Simulation summary

## (110)-oriented GaP surface, slab thickness = 3.8 Å
DFT-r2SCAN results
remark: doubtful: it includes the strain energy of another functional's geometry
surface energy: 0.7 J/m²
measured: surface energy = 1.5 J/m² (single crystal, (110) face, indentation bend fracture)

## monoclinic GaSc₃N₄ (space group Cm)
DFT-PBE results
lattice constant a: 11.22 Å
lattice constant b: 3.578 Å
lattice constant c: 6.361 Å
density: 4.111 g/cm³
mean distance to the nearest neighbour: 2.058 Å
mean distance from Sc to its 4 nearest neighbours: 2.144 Å

## (010)-oriented orthorhombic TiNbSi₄ surface (space group Amm2), slab thickness = 5.3 Å
DFT-PBEsol results
work function: 4.6 eV

## Ti4CrWN6 (space group C2/m)
DFT-PBE results
theoretical band gap: 0.0 eV